DFT results

When ScSi<sub>2</sub> (space group P6/mmm) is calculated with PET-OMat-S (machine-learned potential), the energy of formation is -0.4 eV/atom.